DFT results

Calculations on La4Ac [No. 166] with GGA-PBEsol yield a coherence length without defects of 26 nm, a product of λ and the phonons' mean square energy of 65 meV², a spread of the superconducting gap over the Fermi surface of 23 %, a London penetration depth without defects of 84 nm and a logarithmic mean energy of the phonons that couple of 6.4 meV. With GGA-PBEsol, we obtain for LaRu2Ga2H [No. 123] a coherence length without defects of 21 nm, a product of λ and the phonons' mean square energy of 344 meV², a spread of the superconducting gap over the Fermi surface of 177 %, a London penetration depth without defects of 72 nm, a logarithmic mean energy of the phonons that couple of 9.3 meV and a depairing current density without defects of 94 MA/cm². With GGA-PBEsol, we obtain for Ta2ReB2 [No. 127] a coherence length without defects of 745 nm, a product of λ and the phonons' mean square energy of 538 meV², a London penetration depth without defects of 51 nm and a logarithmic mean energy of the phonons that couple of 24.0 meV. With GGA-PBEsol, we obtain for LiIrIn2 [No. 225] a coherence length without defects of 6927 nm, a product of λ and the phonons' mean square energy of 89 meV², a London penetration depth without defects of 33 nm and a logarithmic mean energy of the phonons that couple of 10.1 meV. Calculations on AgInSe2 (silver indium diselenide) [No. 166] with GGA-PBEsol yield a coherence length without defects of 86 nm, a product of λ and the phonons' mean square energy of 95 meV², a spread of the superconducting gap over the Fermi surface of 82 %, a London penetration depth without defects of 81 nm and a logarithmic mean energy of the phonons that couple of 9.1 meV. With GGA-PBEsol, we obtain for Hf6CoBi2 [P-62m] a coherence length without defects of 874 nm, a product of λ and the phonons' mean square energy of 83 meV², a London penetration depth without defects of 73 nm and a logarithmic mean energy of the phonons that couple of 10.5 meV. With GGA-PBEsol, we obtain for 1T-rhodium ditelluride a coherence length without defects of 206 nm, a product of λ and the phonons' mean square energy of 124 meV², a spread of the superconducting gap over the Fermi surface of 42 %, a London penetration depth without defects of 47 nm and a logarithmic mean energy of the phonons that couple of 9.8 meV. With GGA-PBEsol, we obtain for LuCuSb2 [P4/nmm] a coherence length without defects of 8177 nm, a product of λ and the phonons' mean square energy of 58 meV², a London penetration depth without defects of 42 nm and a logarithmic mean energy of the phonons that couple of 9.1 meV.